PBE run on fluorite-type CoSi₂(111) surface (Fm3̄m), film thickness 15.3 Å finished: DOS within ~0.2 eV of E_F = 0.467 states/eV per atom
PBE run on YLuO₃(112̄0) surface (P3m1), film thickness 7.2 Å finished: electron affinity (EA) = 1.76 eV
PBEsol run on W₂VCN₂(010) surface (Amm2), film thickness 5.7 Å finished: calculated energy gap = 0.00 eV
PET-OMat-S+D3(BJ) (machine-learned potential) run on AlIn₃Sc₂N₆ (P2/m) finished: cell volume per atom = 11.5 Å³/atom
SevenNet-0 (machine-learned potential) run on MoW₂Si₆ (Fmmm) finished: bulk modulus B = 215 GPa
PET-MAD-S 1.6 (machine-learned potential) run on Pb3SSeTe (P3m1) finished: bulk modulus B = 47 GPa
MEAM (force field) run on MgAl (Pmma) finished: cell volume per atom = 19.9 Å³/atom
PBE run on AgCuBr2 (P3m1) finished: elastic stiffness constant C13 = 28.29 GPa, elastic stiffness constant C33 = 58.83 GPa, elastic stiffness constant C44 = 5.33 GPa, isotropic Poisson ratio (VRH) = 0.404, longitudinal wave velocity of the polycrystalline aggregate = 2.873 km/s, aggregate shear-wave velocity V_S = 1.153 km/s
LDA run on B2 AlIr(110) surface (Pm3̄m), film thickness 14.8 Å finished: work function Φ = 5.26 eV
PBE run on Na6BiSbO8 (P2) finished: electron band mass = 0.43 m_0
PBEsol run on ordered Ba₀.₅Ca₀.₅(110) surface (Pm3̄m), film thickness 9.8 Å finished: work function Φ = 2.55 eV
PBEsol run on AlGa₃In₂Sb₆ (Cm) finished: ΔE_f = -0.08 eV per atom
PBEsol run on ordered GaAs₀.₅P₀.₅(010) surface (Cm), film thickness 11.7 Å finished: surface energy = 0.69 J/m²
LDA run on Al₃Co(110) surface (P4/mmm), film thickness 7.8 Å (remark: doubtful) finished: DOS within ~0.2 eV of E_F = 0.742 states/eV per atom
LDA run on TiZrHf₂S₈ (C2/m), freestanding sheet, 2-layer finished: electron affinity (EA) = 5.92 eV
LDA run on SnGe5Si2 (P3m1), P substituting for Si (site 2 of 2), 1 in 8 finished: substitutional energy = 0.27 eV